* HgSc2HfS6 (I41/amd): the study of doping limits (r2SCAN, against HSE06's band edges) upper limit of the Fermi level under n-type doping, measured down from the CBM 0.04 eV, p-type pinning level E_pin − E_VBM 1.08 eV, lower of the n-type and p-type doping limits 0.04 eV
* Lu4SbAs3H (Cm), no spin: r2SCAN+rVV10 volume per atom 21.5 Å3/atom
* Pb4HfTi3O12 (I4mm): r2SCAN enthalpy of formation -2.59 eV per atom
* AgSbO3 (Pn-3): HSE06 calculated energy gap 1.95 eV; vs lab value: AgSbO3 (phase not stated): band gap = 2.3 eV
* GaSnF7 (Imma), interstitial Ag: r2SCAN ΔV on adding one Ag atom 45.1 Å3, change in total magnetization of the cell upon insertion of one Ag atom 0.00 Bohr magnetons
* Sc2Zr7N10 (Cmcm): r2SCAN magnetic moment per atom 0.00 μB per atom
* Ga2GeSe4 (P-3m1): r2SCAN+D4 enthalpy of formation -0.49 eV per atom
* Ca2La2NiO6(O2) (P21/c): HSEsol enthalpy of formation -2.56 eV per atom